First-principles data

With r2SCAN, we obtain for Sc3C4 in P4/mnc an atomic volume of 12.1 Å³ per atom.
With r²SCAN+rVV10, we obtain for Li4Ir in P4/mcc an atomic volume of 17.0 Å³ per atom.
Calculations on Cu3MgNi4V16O48 in C2 with HSE06 yield an atomic volume of 13.2 Å³ per atom.
Calculations on tetragonal Hf5Hg3 in #140 with r2SCAN yield an atomic volume of 21.2 Å³ per atom.
With r2SCAN, we obtain for orthorhombic Dy2InSi2 in #55 an atomic volume of 21.8 Å³ per atom.
With r2SCAN, we obtain for orthorhombic Pd2In in #62 an atomic volume of 16.5 Å³ per atom.
Calculations on ScS2 in C2/m with r2SCAN yield an atomic volume of 19.7 Å³ per atom.
With r2SCAN, we obtain for cubic Be15TiS16 in #217 an atomic volume of 15.0 Å³ per atom.
With HSE06, we obtain for tetragonal Ruddlesden-Popper Sr3Hf2O7 an atomic volume of 14.7 Å³ per atom.
With r²SCAN+rVV10, we obtain for orthorhombic Cd12Zn3PdTe16 in #42 an atomic volume of 32.8 Å³ per atom.
Calculations on Hf4CuN2 in Cmcm with r2SCAN yield an atomic volume of 14.6 Å³ per atom.
With r²SCAN+U, we obtain for monoclinic Cd2NiTeO6 in #14 an atomic volume of 11.4 Å³ per atom.